Simulation summary

amorphous Ga-Zn-O with Ga:Zn = 1:2, O atom (neighbours Ga at 1.85 Å (which has 3 O), Ga at 1.90 Å (4 O), Ga at 1.90 Å (4 O); 1.91 Å from the defect) at an O vacancy holding one H (charge +1; as H on metal; the missing O was bonded to 3 Ga; nearest metals Ga at 1.8 Å, Ga at 1.9 Å, Ga at 2.5 Å, Zn at 3.4 Å and Zn at 3.6 Å) by r2SCAN meta-GGA (remark: not checked against measurements; a learned potential made the glass; includes a lasting rearrangement of the glass; without the cell's charged background, about 0.2 eV higher per unit of positive charge; with the core hole its sign may differ) -> initial-state O 1s core-level binding energy shift relative to the O average in the defect-free film 0.75 eV, change in the atom's initial-state O 1s binding energy on introducing the defect 0.61 eV
lanthanum and vanadium co-doped tetragonal-phase Hf0.5Zr0.5O2 (P42/nmc), at 9.38% and 9.38% of cation sites, respectively, relaxed lattice parameters and positions (zero stress), one Hf13Zr13La3V3O64 SQS, no configurational averaging by HSE06 hybrid DFT (remark: the same calculation in r2SCAN+rVV10 missed its lab check; the tetragonal cell is distorted, and is tetragonal only on average) -> mean static k value at fixed strain 33.8, lowest principal low-frequency permittivity at constant strain, electronic plus ionic 25.2, intermediate principal value of the clamped static dielectric tensor 34.7, maximum principal static dielectric constant, strain-clamped 41.4
monoclinic HfO2 (space group P21/c), N on O's site next to Sn on Hf's site, charge +2, spin 1/2, on the O site with 3 Hf at a mean 2.08 Å, about C1 symmetry, nucleus: Hf with 7 O at 2.03 to 2.25 Å, 3.08 Å from the atom with the most spin by PBEsol on HSE06 geometries -> N↑ − N↓ in the atom's Voronoi cell 0.012 electrons
alpha-aluminium oxide (space group R-3c, rhombohedral), C_Al-La_Al associate, in the q = -1 charge state by r2SCAN meta-GGA -> net Bader charge of one oxygen atom located 3.1 Å from the centre of the defect -1.63 e, net Bader charge of one oxygen atom located 3.4 Å from the centre of the defect -1.59 e, net Bader charge of one oxygen atom located 3.5 Å from the centre of the defect -1.64 e, net Bader charge of one aluminum atom located 3.6 Å from the centre of the defect 2.50 e, net Bader charge of one oxygen atom located 3.8 Å from the centre of the defect -1.63 e, net Bader charge of one aluminum atom located 4.1 Å from the centre of the defect 2.51 e
non-crystalline In–Ga–Zn oxide with [In]:[Ga]:[Zn] = 1:2:1, Zn atom (bonded to 4 O at 1.93 to 1.97 Å), defect-free quenched configuration #6 by LAK on r²SCAN geometries (remark: such values missed their lab check; a learned potential made the glass) -> ⁶⁷Zn NMR quadrupolar coupling parameter C_Q 13.2 MHz
amorphous Ga-Zn-O with Ga:Zn = 5:1, O atom (neighbours Ga at 1.85 Å (which has 4 O), Ga at 1.86 Å (5 O), Ga at 1.92 Å (5 O)), defect-free quenched configuration #5 by r²SCAN ΔSCF (remark: not checked against measurements; a learned potential made the glass) -> O 1s core-level shift (CLS) from the mean O binding energy in the pristine film -0.15 eV
cleavage of SiH2Cl2* into SiHCl2* + H* on a CoSi2(111) slab terminated by Si and pre-covered by 3.4 acac per nm², 1.49 nm² cell, acac: acetylacetonate by harmonic transition-state theory on RPBE//rev-vdW-DF2 (remark: the surface itself rearranges; the layer rearranges into a lower form than its reference; an adsorbed state may be short-lived; the layer has a lower arrangement that the search missed; counts from the reactant's rearranged layer; the top may be too high, as its layer is in a higher form than the reactant's; the reactant is unbound in this method, so this means little) -> log10(k_f/s⁻¹) at 200 °C -10.5, log10(k_f/s⁻¹) at 300 °C -6.6, log10(k_f/s⁻¹) at 400 °C -3.8
aluminium nitride, W_Al defect, overall spin moment 4 μB when the defect charge is -1, 5 μB when it is -2 by r²SCAN + one-dimensional multiphonon theory with HSE06 coupling (remark: the carrier changes its orbital on the way; such values missed their lab check badly, and real capture can be far faster) -> direct non-radiative multiphonon capture cross-section for electrons at 300 K, defect initially in charge state -1 2.6e-19 cm²
TaC (space group Fm-3m), Ar trapped at a vacancy of C, Ar next to 6 Ta and 12 C by r2SCAN meta-GGA -> ħω_min of the three Ar normal modes (frozen host) 30 meV, intermediate ħω of the three localized Ar modes in a rigid host lattice 30 meV, vibrational quantum hν of Ar in a rigid host (stiffest of three modes) 30 meV
amorphous InGaZnO4, O atom (bonded to 2 In and 2 Zn; 3.85 Å from the defect) at an O vacancy holding one H (charge -1; as H on metal; the missing O was bonded to 1 In, 1 Ga and 1 Zn; nearest metals Zn at 1.7 Å, In at 1.9 Å, Ga at 2.3 Å, Ga at 2.6 Å and Ga at 3.1 Å) by r2SCAN meta-GGA (remark: not checked against measurements; a learned potential made the glass; it may ionize in a larger cell; metals trap two of the electrons, and in HSE06 such forms are almost never as stable as charge +1; without the cell's charged background, about 0.2 eV higher per unit of positive charge; with the core hole its sign may differ) -> initial-state O 1s core-level binding energy shift relative to the O average in the defect-free film -0.37 eV, change in the atom's initial-state O 1s binding energy on introducing the defect 0.01 eV
interstitial O near the a-HfO2/a-Al2O3 interface, 3.2 Å deep in amorphous HfO2 measured from interface 2, +2 state with 1 Al, 1 Hf and 1 O neighbours, -2 state with 1 Al and 2 Hf neighbours by HSE06 hybrid DFT (remark: one site in one model; a metastable level; its depth differs with its charge; this method missed its lab check; includes rebonding) -> energy of the vertical -1 → -2 charge transition level measured from the valence band edge of amorphous HfO2 3.65 eV, relaxation energy after the vertical transition from charge -1 to -2 2.33 eV, total mass-weighted displacement, -1/-2 18.9 amu^½ Å
interstitial O near the interface of orthorhombic Hf0.5Zr0.5O2(100) on amorphous SiO2, 0.5 Å into the amorphous SiO2 from interface 2, bonded to 1 O + 1 Zr at charge 0, bonded to 1 Hf + 1 Si + 1 Zr at charge -2 by HSE06 hybrid DFT (remark: one site in one model; the defect moves or rebonds away from this site; this method missed its lab check) -> isotropic O-17 hyperfine coupling constant of the atom with the largest spin density, charge state -1 -41.7 MHz
4H-SiC (space group P63mc), S on C's site, 4H polytype, charge +1, spin 1/2, on the hexagonal site of C, about Cs symmetry, nucleus: Si with 3 C at 1.84 Å and 1 S at 2.31 Å, with the most spin by r²SCAN on HSE06 geometries -> N↑ − N↓ in the atom's Voronoi cell 0.240 electrons
transition state in the aqueous cleavage of the Si-N bond of Si(NH2)2(OH)-NH2 (a cluster model of silicon nitride) by water (helped by NH3), 3 further explicit waters, etchant at 1 mol/L, direct path with no adduct; at this point: Si-O forms, Si-N breaks and H transfer by B3LYP-D4/C-PCM -> r(Si–N_leaving) 1.932 Å, imaginary frequency (absolute value) 150 cm-1, r(Si–O, forming) 2.358 Å, ∠(forming bond, bond to LG) 174 deg
subsurface interstitial F under the Mo/Si-terminated tetragonal MoSi2(110) surface, the most weakly bound atom of an adsorbed layer of 5.6 F atoms/nm² (3 per cell), with the others left on the surface, most stable site 2.15 to 4.3 Å deep by r²SCAN+rVV10 on rescaled rev-vdW-DF2 geometries (remark: the same calculation in rev-vdW-DF2 missed its lab check on pure metals; run without spin, though it may be magnetic; metastable, as a structure with a displaced host atom lies over 1 eV lower) -> relative energy vs. surface F 5.20 eV
reaction N2H4* → 2 NH2* on Ru(0001) precovered with 1.3 cod per nm², 1.59 nm² cell, cod: 1,5-cyclooctadiene by harmonic transition-state theory on optB88-vdW//rev-vdW-DF2 (remark: the same calculation in rev-vdW-DF2 missed its lab check on clean surfaces' barriers; any barrier to entering the layer is left out) -> log10(s_r) at 300 °C, with s_r the reactive sticking coefficient without blocking by the layer 0.0